| crystal | space group | system | measured | theory | remark | result |
|---|---|---|---|---|---|---|
| VMo6 | R-3m | (10-11) surface, 11.2 Å film | - | r2SCAN+rVV10 | - | surface formation energy 3.7 J m-2 |
| MgCd$_3$Zn$_2$S$_6$ | - | thin film exposing the (10$\bar{1}$0) face, approximately 12 Å in thickness, {11-20}-oriented in the parent hexagonal frame, selenium in place of the outermost sulfur | - | HSEsol | - | CBM depth below vacuum 3.7 eV |
| La$_2$Cu$_9$Mn$_3$P$_7$ | P$\bar{6}$ | Te incorporated on the P sublattice (Te$_{P}$) (next to 3 Cu and 6 Mn), 1 out of 14 | - | PET-OMat-S (machine-learned potential) | not the ground state | substitution energy 1.3 eV |
| Mg$_2$CdZn$_3$O$_6$ | Pm | neutral Cd interstitial (Cd$_{i}$), 24-atom cell, chemical potentials of the pure elements | - | PBEsol | - | energy of formation 3.3 eV |
| karelianite (V$_2$O$_3$) | - | - | ordered moment 1.2 μB (for V) | PBEsol | - | density of electronic states g(E) within roughly 0.2 eV on either side of the Fermi level 0.306 states/eV per atom; degree of spin polarisation around E$_F$ 22.51 %; highest spin magnetic moment among all atomic sites 0.863 μ_B |
| Rh3Co4 | R-3m | (11-20) surface, 3.9 Å film | - | GAM | doubtful: it includes the strain energy of another functional's geometry | surface formation energy 2.3 J m-2 |
| In2GaAsSb2 | I-4m2 | neutral Ga-on-Sb antisite, 30-atom cell, from the pure elements | - | PBEsol | - | energy of formation 1.2 eV |
| UPtIn | P$\bar{6}$2m | - | saturation moment per atom 0.0833 μB (Fe2P type, polycrystal, 4.2 K, spontaneous moment) | LDA | - | magnetic moment per atom 0.7 μ_B/atom |
| BaGa$_5$ | - | thin film exposing the (10$\bar{1}$0) face, thickness of about 8 Å, with substitution of the outermost Ga by Al | - | rMS-RPBEl | - | work function Φ 4.0 eV |
| Ta$_5$WMo$_4$ | P4/mmm | (110) slab, 6.8 Å thick | - | EAM (force field) | - | surface formation energy 2.2 J m-2 |
| SnGeBi$_4$Se$_8$ | Cm | two-dimensional crystal, 1 ML | - | LDA | - | formation energy from the elements -0.3 eV atom⁻¹ |
| Rb$_2$Cu$_2$Mn$_2$TeS$_3$ | C2 | - | - | r2SCAN | not the ground state | formation energy from the elements -0.9 eV atom⁻¹ |